First-principles data

When an In atom (bonded to 5 O; 2.09 Å from the defect) at an O vacancy (charge +2; the missing O was bonded to 4 In; nearest metals In at 2.1 Å, In at 2.4 Å, In at 2.5 Å, In at 2.6 Å and Zn at 3.7 Å) in amorphous mixed oxide of indium, gallium and zinc in the atomic proportions 5:1:3 is calculated with LAK on r2SCAN geometries (remark: such values missed their lab check, which had only other elements; a learned potential made the glass), the quadrupole coupling constant C_Q of ¹¹⁵In is 193 MHz. We ran HSE06 on r2SCAN geometries on an In atom (bonded to 6 O; 2.08 Å from the defect) at an O vacancy holding one H (charge +1; as H on metal; the missing O was bonded to 1 In, 1 Ga and 2 Zn; nearest metals Ga at 1.9 Å, Zn at 2.0 Å, In at 2.1 Å, Zn at 2.6 Å and Ga at 3.5 Å) in amorphous InGaZnO4 (cooled at 270 K/ps) (remark: such values missed their lab check, which had only other elements; a learned potential made the glass) and found that its quadrupole coupling constant C_Q of ¹¹⁵In is 285 MHz. We ran HSE06 on r2SCAN geometries on an In atom (with a share of the trapped electrons; neighbours O at 2.05, 2.13, 2.23 and 2.33 Å; nearest metal In at 2.72 Å; 5.37 Å from the defect) at interstitial H (charge -1; as a hydroxyl; nearest metals Zn at 2.5 Å, Zn at 2.6 Å, Ga at 2.7 Å, In at 2.8 Å and Ga at 3.0 Å) in amorphous In-Ga-Zn oxide (In:Ga:Zn = 2:1:1) (remark: such values missed their lab check, which had only other elements; a learned potential made the glass; the structure isn't a minimum in HSE06; metals trap two of the electrons, and in HSE06 such forms are almost never as stable as charge +1; includes a lasting rearrangement of the glass) and found that its quadrupole coupling constant C_Q of ¹¹⁵In is -222 MHz and its ηQ is 0.67. We ran r2SCAN on an In atom (with a share of the trapped electrons; neighbours O at 2.06, 2.13, 2.25 and 2.27 Å; nearest metal Zn at 3.18 Å; 1.96 Å from the defect) at an O vacancy holding one H (charge -1; as H on metal; the missing O was bonded to 1 In, 1 Ga and 1 Zn; nearest metals In at 1.7 Å, In at 2.0 Å, In at 2.3 Å, Zn at 2.3 Å and Zn at 3.7 Å) in amorphous In-Ga-Zn oxide (In:Ga:Zn = 5:1:6) (remark: such values missed their lab check, which had only other elements; a learned potential made the glass; the structure isn't a minimum in HSE06; metals trap two of the electrons, and in HSE06 such forms are almost never as stable as charge +1) and found that its quadrupole coupling constant C_Q of ¹¹⁵In is 245 MHz and its ηQ is 0.55. We ran r2SCAN on an In atom (bonded to 4 O; 3.71 Å from the defect) at interstitial H (charge -1; as H on metal; nearest metals In at 1.8 Å, In at 2.0 Å, In at 3.1 Å, In at 3.4 Å and In at 3.4 Å) in amorphous In2O3 (remark: such values missed their lab check, which had only other elements; a learned potential made the glass; usually not the lowest form at this charge; includes a lasting rearrangement of the glass) and found that its quadrupole coupling constant C_Q of ¹¹⁵In is 125 MHz and its ηQ is 0.31. When an In atom (bonded to 6 O; 3.54 Å from the defect) at an O vacancy holding one H (charge +1; as H on metal; the missing O was bonded to 4 In; nearest metals In at 2.1 Å, In at 2.2 Å, In at 2.3 Å, In at 2.6 Å and In at 3.5 Å) in amorphous mixed oxide of indium, gallium and zinc in the atomic proportions 10:1:1 is calculated with HSE06 on r2SCAN geometries (remark: such values missed their lab check, which had only other elements; a learned potential made the glass), the quadrupole coupling constant C_Q of ¹¹⁵In is -151 MHz. We ran LAK on r2SCAN geometries on an In atom (bonded to 5 O; to 6 O without the defect; 2.95 Å from the defect) at interstitial H (charge -1; as a hydroxyl; nearest metals In at 2.3 Å, In at 2.4 Å, In at 2.4 Å, In at 2.8 Å and In at 2.9 Å) in amorphous mixed oxide of indium, gallium and zinc in the atomic proportions 3:1:2 (remark: such values missed their lab check, which had only other elements; a learned potential made the glass; it may ionize in a larger cell; metals trap two of the electrons, and in HSE06 such forms are almost never as stable as charge +1) and found that its quadrupole coupling constant C_Q of ¹¹⁵In is 265 MHz.